B6O3N4 (space group P-62m, hexagonal) by r²SCAN → volume 11 Å³ per atom
ZnIn2SiP4 (space group Pc, monoclinic) by r²SCAN+rVV10 → density 4.24 g/cm³, energy above competing phases 14 meV/atom, cohesive energy 3.61 eV/atom
Ti-Mo-Ru compound Ti2Mo2Ru (space group R-3m, rhombohedral) by r²SCAN → density 8.46 g/cm³, energy above competing phases 74 meV/atom, cohesive energy 5.75 eV/atom, states at Fermi level 0.54 per eV per atom
lithium zinc nitride Li4ZnN2 (space group R-3m, rhombohedral) by r²SCAN → shear modulus 48 GPa, Young's modulus 118 GPa
MgHf7S12 (space group C2), no spin by r²SCAN → formation energy -1.7 eV per atom
Li8PbCd4Sn3Te16 (space group Pm) by r²SCAN+rVV10 → magnetic moment 0.0 μB per atom
ordered CaTe0.25S0.75 (space group P2_1/m, monoclinic) by r²SCAN+rVV10 → bulk modulus 56 GPa
Mg2CdS3 (space group Fdd2) by r²SCAN+U, scaled to measurement → energy of Mn²⁺'s emission from r2SCAN+U 2.31 eV
SiPSe (space group Pnna) by r²SCAN+rVV10 → formation energy -0.3 eV per atom
Li3CuGa4Si8O24 (space group P1), (1-10) surface by r²SCAN → surface energy 0.9 J/m²
palmierite-type Ba3Nb2O8 (space group R-3m) by HSE → calculated least direct gap 6.22 eV, calculated band gap with spin-orbit coupling 6.14 eV
mercury nickel oxide Hg2Ni3O8 (space group C2/m, monoclinic) by r²SCAN+U → shear modulus 47 GPa, Young's modulus 129 GPa
ScGeS3 (space group R-3, rhombohedral) by r²SCAN → volume 23 Å³ per atom
rubidium potassium molybdenum oxide RbK6Mo3O13 (space group P-1, triclinic) by r²SCAN+U → formation energy -2.1 eV per atom
La-Ni-Rh-Ga compound LaNiRhGa2 (space group P4/nmm, tetragonal) by r²SCAN → magnetic moment 0.0 μB per atom
MoSi7Se8S7F (space group P1, triclinic) by r²SCAN+rVV10 → formation energy -0.7 eV per atom
CsNdTe2 (space group R-3m) by the study of doping limits (r²SCAN, against HSE06's band edges) → p-type doping limit above the valence-band top -0.39 eV, n-type doping limit below the conduction-band bottom -0.89 eV
Zn6(IO6)2(O2) (space group P-1, triclinic) by r²SCAN → density 4.90 g/cm³, cohesive energy 3.22 eV/atom, states at Fermi level 0.282 per eV per atom
lithium nickel oxide Li2Ni5O6 (space group R-3m, rhombohedral) by r²SCAN+U+rVV10 → calculated band gap 3.4 eV
copper gold arsenide CuAu8As (space group P-31m, trigonal) by GGA-PBEsol → density 15.73 g/cm³, states at Fermi level 0.47 per eV per atom
Ca3SbN (space group P6_3/mmc, hexagonal), (10-10) facet by r²SCAN → ionization energy 3.6 eV
TiSi2 (titanium disilicide) (space group I4_1/amd, tetragonal), (1 1 6) facet by r²SCAN (remark: on (116), next to Ti) → barrier to splitting adsorbed H2 in r2SCAN 0.43 eV, transition-state energy for splitting H2 in r2SCAN -0.02 eV
mercury beryllium fluoride HgBeF4 (space group Ama2, orthorhombic) by HSE → calculated band gap 4.7 eV
zirconium titanium tin oxide Zr3TiSn4O12 (space group P1, triclinic) by r²SCAN → magnetic moment 0.0 μB per atom
Bi2MgO6 (magnesium bismuthate) (space group P321, trigonal) by r²SCAN → calculated band gap 0.8 eV; vs experiment: Bi2MgO6 (P42/mnm): optical gap 1.61 eV (diffuse reflectance)
Ca3Pb2SnTe6 (space group C2/m) by r²SCAN+rVV10 → density 5.93 g/cm³, energy above competing phases 34 meV/atom, cohesive energy 3.73 eV/atom
Li4Ta3Mo4Re3N16 (space group Amm2, orthorhombic), (4 1 3) facet by GGA-PBEsol (remark: may be polar) → surface energy 2.4 J/m²
Ga16Sn7SiO40 (space group Pmm2, orthorhombic) by r²SCANh → density 5.87 g/cm³
Ta2Co2GeSi (space group I-42d, tetragonal), (1 1 2) facet, NM calculation by r²SCAN (remark: may be polar) → surface energy 2.6 J/m²
SbI3Br2Cl6 (space group P-1, triclinic) by rev-vdW-DF2 → volume 33 Å³ per atom
ordered Hg0.8Zn0.2Te (space group R3m, rhombohedral) by HSE → calculated least direct gap 0.23 eV, calculated band gap with spin-orbit coupling 0.00 eV
Ta-Ni-Pd compound TaNi2Pd (space group I4/mmm, tetragonal) by r²SCAN → volume 13 Å³ per atom